According to DFT-r2SCAN, the (100) surface of CuIn2AsTe2 (I-4m2) (8.7 Å film) has an average distance from each atom to its closest neighbor of 2.600 Å, a film thickness (nucleus to nucleus) of 7.387 Å and a min. internuclear distance of 2.526 Å.